Be7HgPo6Te2 [C2], interstitial H; the study of a defect (r²SCAN, against HSE06's band edges); E_form (mid-gap Fermi level, growth conditions favoring the defect) 1.26 eV
KSc₂₁B₂₄Sb₆O₂N₄ [P6̄2m]; PBEsol; ΔE_f -1.15 eV atom⁻¹
K₃MoO₅ [P6₃mc]; r²SCAN+U; ρ 2.77 g/cm^3; formation energy with respect to competing phases 70 meV/atom
Li₈Zn₄GaGe₂VS₁₆(110) surface [P4̄2m]; r²SCAN+rVV10 (remark: a learned potential puts a cut that couldn't be used 0.12 J/m² lower); semi-local DFT ionization potential (IP) 6.19 eV; electron affinity at the semilocal level 4.26 eV